{"formula": "SnSi₂S₃O₃", "sg": "P1", "xc": "PBE+D3", "volume [Å³ per atom]": 19.0}
{"formula": "CoPtGeSi(100) surface", "sg": "P2₁", "case": "14.4 Å thin film", "xc": "r2SCAN", "work function [eV]": 4.77}
{"formula": "MoN", "sg": "P63/mmc", "xc": "LDA", "lattice constant a [Å]": 2.817, "lattice constant c [Å]": 11.23}
{"formula": "AgCuAl2", "sg": "Pmm2", "case": "In substituting for Ag, 25% In", "xc": "PBEsol", "density of states within about 0.4 eV of the Fermi level [states/eV per atom]": 0.331}